Calculated properties

gas-phase abstraction reaction (EtCp)Rh(CO)2 + OH → Rh(cyclo[C(CH2CH2)CHCHCHCH])(CO)2 + H2O by ωB97M-V//ωB97X-D3(BJ) (remark: this method missed its lab check on activation energies) → activation enthalpy ΔH‡ at 298 K for the doublet pathway from isolated reactants -7.0 kJ/mol
amorphous Ga-Zn-O with Ga:Zn = 1:5, O atom (neighbours Zn at 1.95 Å (which has 3 O), Zn at 1.97 Å (4 O), Zn at 2.02 Å (4 O), Zn at 2.02 Å (4 O); 2.99 Å from the defect) at an O vacancy (charge 0; the missing O was bonded to 2 Ga and 1 Zn; nearest metals Ga at 1.5 Å, Ga at 1.5 Å, Zn at 2.1 Å, Zn at 3.0 Å and Zn at 3.4 Å), 1 eV smearing, energy calibration from the experimental ZnO peak position by r²SCAN with half a core hole (remark: such values missed their lab check; a learned potential made the glass) → O K-edge onset energy (σ = 0.25 Mb) 531.65 eV, O K-edge absorption centroid position in the 528–548 eV window 538.97 eV, E_peak (O K-edge XAS, peak 1 of 4) 534.9 eV, energy of the 2nd of 4 maxima in the oxygen K-edge X-ray absorption spectrum 537.0 eV, energy position of peak 3 of 4 in the O K-edge absorption spectrum 538.2 eV, energy of the 4th of 4 peaks in the oxygen K-edge X-ray absorption spectrum 542.9 eV
amorphous In-Ga-O with In:Ga = 1:2, O atom (bonded to 2 In and 2 Ga at 1.88 to 2.31 Å), defect-free, melt-quenched sample 3 by r2SCAN (remark: such values missed their lab check; a learned potential made the glass) → ¹⁷O quadrupolar coupling constant C_Q 2.89 MHz, quadrupolar asymmetry parameter η_Q 0.47
clean Mo(110) surface, C atom (bonded to 2 H and 2 C) of intact adsorbed (2,4-dimethylpentadienyl)(ethylcyclopentadienyl)ruthenium, adsorbate coverage of 0.89 per nm² by r²SCAN+rVV10 (remark: partly dissociated, with a bond stretched by over 18%) → z − z(top heavy atom of the adsorbate-free surface) 3.4 Å
amorphous InGa3Zn2O8 capped with amorphous Al2O3, O atom (bonded to 3 Al at 1.79 to 1.82 Å; 2.6 Å from the defect's centre; 5.3 Å into the amorphous Al2O3 from the other interface) at an O vacancy with added N (charge 0; spin moment 1 μB; 5.2 Å into the amorphous Al2O3 from the interface) in a stack by r²SCAN ΔSCF on HSE06 geometries (remark: atoms' shifts narrowly missed their lab check; one small model of the interface; the mean of any spin-split line; includes a wider rearrangement of the stack) → O 1s core-level shift with respect to the mean binding energy in the interior of a-Al2O3 without the defect -0.18 eV
clean InP(110) slab, etch step CH2F2(g) → CH2F (on 1 P) + F (on 1 In) (CH2F2 breaking its C-F bond), simulation cell with a 1.47 nm² cross-section parallel to the surface by r²SCAN+rVV10 (remark: not checked against measurements) → binding energy of the reactant on the surface before reaction (negative if bound) -0.42 eV, reaction energy from the separated reactants to the product -1.10 eV
bare (001)-oriented monoclinic HfO2 surface, ordered monolayer of the carboxylic acid C7HF5O2 (R-COOH → RCOO* + H*, R = pentafluorophenyl, H* on a surface anion), packing density 3.79 molecules/nm², 2 per supercell by r²SCAN+rVV10 on rev-vdW-DF2 geometries (remark: not checked against measurements; the surface may rebuild to a lower form; includes a rearrangement of the surface) → reaction energy per molecule relative to the uncoated surface and gas-phase molecules (negative = favorable) -3.23 eV
gas-phase dissociative ionization e⁻ + BMe2(CH2SiMe3) → BMe2 + CH2SiMe3⁺ (rearranged) + 2 e⁻ by r²SCAN-D4//ωB97X-D3(BJ) (remark: not checked against measurements) → thermodynamic threshold (T = 0 K) 10.72 eV
cubic Os1 Si1 [Pm-3m] by RPBE on rescaled r²SCAN geometries (remark: not checked against measurements) → ballistic conductance per cross-sectional area of the bulk crystal for [10-1] transport at 300 K 0.481 ×10¹⁵ S/m²
gas-phase dissociative ionization e⁻ + MgCl(NHtBu) → Mg(NHtBu) + Cl⁺ + 2 e⁻ by CCSD(T)//ωB97X-D3(BJ) (remark: not checked against measurements) → thermodynamic threshold (T = 0 K) 17.79 eV
trigonal N1 V2 [P-31m], Ga at the N position (Ga_N), lowest-energy inequivalent site, rich limits bounded by the elemental phases or spontaneous vacancy formation, competing compounds not considered by PBEsol on r²SCAN geometries (remark: not checked against measurements) → Ga impurity formation energy in the V-rich limit, referenced to bulk Ga 3.68 eV, Ga impurity formation energy in the N-rich limit, referenced to bulk Ga 7.05 eV
amorphous Ga-Zn-O with Ga:Zn = 1:1, Zn atom (bonded to 4 O; 3.28 Å from the defect) at an O vacancy (charge 0; the missing O was bonded to 2 Ga and 1 Zn; nearest metals Ga at 1.4 Å, Zn at 1.8 Å, Ga at 2.0 Å, Zn at 3.1 Å and Zn at 3.2 Å) by LAK on r²SCAN geometries (remark: such values missed their lab check; a learned potential made the glass) → C_Q (e²qQ/h) of ⁶⁷Zn -27.5 MHz
otherwise H-terminated Si(110), band of the bend of GeH bonded to Si (one mode per cell) at the reacting site after the step GeH3* → GeH* + H2(g) (at two bonded surface atoms (Si-GeH3 and Si-H)), cell covering 1.3 square nanometres by r²SCAN+rVV10 (remark: not checked against measurements; the product may have lower forms) → IR band intensity per simulation cell (electric field along the surface normal) 1.3 km/mol
diamond-cubic Ge, S-O pair (S_Ge–O_i), at the measured lattice, charge +2, Cs symmetry, local vibrational mode: the 3rd highest of 3 by r2SCAN → harmonic wavenumber 311 cm^-1, harmonic vibrational frequency (64-site supercell, single k-point) 313 cm^-1, harmonic frequency with ³⁴S substituted for the defect's ³²S 305 cm^-1
amorphous In-Zn-O with In:Zn = 1:1, O atom (bonded to 3 In and 1 Zn at 1.93 to 2.18 Å), defect-free, melt-quenched sample 7 by r2SCAN (remark: such values missed their lab check; a learned potential made the glass; the sign means little, as η is near 1) → ¹⁷O quadrupolar coupling constant C_Q -1.79 MHz, quadrupolar asymmetry parameter η_Q 0.93
adsorbed Mo(CO)6 on rutile TiO2(110) after chlorination to 2.6 terminal plus 2.6 bridging Cl per nm², molecularly adsorbed at 0.87 per nm² by RPBE-D3//r²SCAN+rVV10 (remark: not checked against measurements; depends on the slab's thickness) → E_ad (negative values indicate attraction to the surface) -0.64 eV